DFT results

1. polar o-phase (Pca21) Hf<sub>0.5</sub>Zr<sub>0.5</sub>O<sub>2</sub> (101) film with 8 layers of metal ions and vacuum on both sides, P ∥ c, alternating Hf/Zr planes, 1 NH<sub>3</sub>(ads)/37 Å² on each face: r²SCAN+rVV10 (remark: not checked against measurements; it may have no barrier to the lower form; only metastable) interlayer spacing between cation layers 7 and 8 (numbered from the positively polarized surface) 1.684 Å